Calculated properties

When Fe4Co (C2/m) is calculated with WC (remark: doubtful), the calculated VBM–CBM gap is 0.0 eV. When the (11-20) surface of InGa4Sb5 (R3m) (6.7 Å film) is calculated with GGA-PBE, the electron affinity χ is 4.4 eV. We ran revTPSS on ordered Sn0.25Si0.75 (P3m1, no. 156) and found that its calculated VBM–CBM gap is 0.0 eV. When an Y substitutional (YLi) in lithium metal (Im-3m, no. 229) (on 1 of 54 sublattice sites) is calculated with LDA (remark: doubtful: it includes the strain energy of another functional's geometry), the energy of substitution is 0.8 eV. When the (001) surface of CoCu2 (I4/mmm) (16.5 Å film) is calculated with GGA-PBE (remark: doubtful: it includes the strain energy of another functional's geometry), the γ_surf is 1.5 J/m². When Pb substituting for Al in GaAlO3 (R3c) (1 in 8) is calculated with BLYP (remark: doubtful: it includes the strain energy of another functional's geometry), the energy of substitution is 8.6 eV. When ordered Ba0.8Sr0.2 (I4/m, no. 87) is calculated with GGA-PBEsol, the a is 10.82 angstrom, the lattice parameter c is 4.852 angstrom, the volumetric mass density is 3.725 g/cm3, the mean distance to the closest neighbouring atom is 4.185 angstrom and the smallest interatomic separation is 4.185 angstrom. When a W-for-Ti substitution (WTi) in Hf2TiCN2 (I4mm, no. 107) (on 1 of 5 sublattice sites) is calculated with GGA-PBEsol, the energy of substitution is 3.1 eV.